First-principles data

Crystal, Space group, Case, Theory, Remark, Bulk modulus B [GPa], lab value
BaVI4, P2/m, -, r2SCAN+D3(BJ), -, 14, -
Ca2PtCuAl4, Amm2, -, r2SCAN meta-GGA, -, 63, -
MgV2O4, Cmcm, -, DFT (PBEsol), not the ground state, 202, -
YAgCuPb, F-43m, -, vdW-DF3-opt1, -, 81, -
Pt4AuNi5, P4/mmm, -, DFT-LDA, doubtful, 249, -
Fe2Al, P-3m1, -, HSE06 hybrid DFT, -, 137, -
HfZr2Ru4Ge2Si2, Immm, on the lattice of HfZr2Ni4Ge2Si2, r2SCAN meta-GGA, -, 288, -
Zr4NbC4, I4/m, -, HSE12s, -, 208, -
MgTlO6I, P312, -, SevenNet-0 (machine-learned potential), -, 97, -
ScTiP2, R-3m, -, DFT (PBEsol), -, 125, -
ScAgAlSn, Pmmm, -, HSE12s, -, 82, -
Fe3Pt2PdNi6, Pmm2, -, SevenNet-0 (machine-learned potential), -, 156, -
LiTiCoSn, F-43m, -, PET-OMat-S (machine-learned potential), -, 118, -
BaZnGa2In, I-4m2, -, PET-MAD-S 1.6 (machine-learned potential), -, 48, -
LiInGeS4, I-4, -, PET-OMAD-S+D3(BJ) (machine-learned potential), -, 33, -
Fe5CoNi4, Cmmm, -, EAM (force field), -, 139, -
LuSc5Se4O4, P-1, -, MACE-MPA-0 (machine-learned potential), -, 63, -
C2N2Te3, Pnma, -, r2SCAN+D3(BJ), -, 12, -
ordered SnS0.75Te0.25, C2/m, -, PET-OMat-S (machine-learned potential), -, 50, -
Cu3NiSe2S2, Cmm2, -, PET-OMat-S (machine-learned potential), -, 29, -
Cu7Sb, Fm-3m, -, SevenNet-0 (machine-learned potential), -, 122, -
tungstic oxide, R-3c, -, r2SCAN meta-GGA, -, 52, WO3 (P21/c): bulk modulus = 27 GPa
InAl3As3Bi, Amm2, -, SevenNet-l3i5 (machine-learned potential), -, 50, -
PtCoAl, Pnma, -, EAM (force field), -, 189, -